gas-phase dissociation MgCp(SiMe3) → Mg(SiMe3) + Cp | r2SCAN-D4//ωB97X-D3(BJ) (remark: not checked against measurements) | bond dissociation energy at 0 K: 3.48 eV